formula & space group & functional & remark & magnetization M [μB per atom] \\
\hline
orthorhombic ZrB$_2$C$_2$ & #55 & PBE & - & 0.0 \\
RbSbSe2 & C2/c & r2SCAN+rVV10 & - & 0.0 \\
monoclinic VMnBr$_4$ & #14 & r2SCAN+U & - & 0.0 \\
CsMgAlF6 & Imma & r2SCAN & - & 0.0 \\
monoclinic ReMnNdO$_6$ & #4 & r2SCAN & 4f moments left out & 0.0 \\
CsPb2FeO6 & C2/m & r2SCAN+rVV10 & - & 0.0 \\
rhombohedral ThMgF$_6$ & #148 & r2SCAN & - & 0.0 \\
orthorhombic ordered Ni$_2$CuGa$_{0.5}$Al$_{0.5}$ & #25 & r2SCAN & - & 0.0 \\
tetragonal Fe$_3$As & #139 & r2SCAN & - & 2.1 \\
monoclinic MnSO$_4$·H$_2$O & #15 & r2SCAN+U+rVV10 & - & 0.0 \\
SrCu2P4 & I4/mmm & r2SCAN & - & 0.0 \\
trigonal LaCa$_2$PTe$_2$ & #164 & r2SCAN+rVV10 & - & 0.0 \\
delta-yttrium dihydride & - & PBE & - & 0.0 \\
monoclinic Hg$_2$As$_3$Br & #15 & r2SCAN+rVV10 & - & 0.0 \\
orthorhombic InKTe & #63 & HSEsol & - & 0.0 \\
Fe4ZrN5 & I-4 & r2SCAN & - & 0.0 \\
hexagonal NbTlCl$_3$ & #174 & r2SCAN+U & - & 0.0 \\
tetragonal InGdCs$_2$Se$_4$ & #121 & r2SCAN+rVV10 & - & 0.9 \\
hexagonal Zn$_3$PtPdNa & #187 & r2SCAN & - & 0.0 \\
orthorhombic ZnKN & #63 & r2SCAN & - & 0.0 \\
HBO2 & P21 & r2SCAN+rVV10 & - & 0.0 \\
monoclinic Hg$_3$Tl$_2$S$_4$ & #15 & HSE06+D3 & - & 0.0 \\
orthorhombic Ir$_3$W$_2$B$_5$ & #44 & r2SCAN & - & 0.0 \\
Rb2WO4 & C2/m & HSE06 & - & 0.0 \\